First-principles data

Q: What does PET-OMAD-S (machine-learned potential) give for Hf2TiSnZn2N2 [Amm2] (remark: doubtful: the cell and its end members may not have kept one structure)?
A: The enthalpy of mixing ΔH<sub>mix</sub> from the Cmcm end members HfTiZnN and HfSnZnN is 247.1 meV atom⁻¹.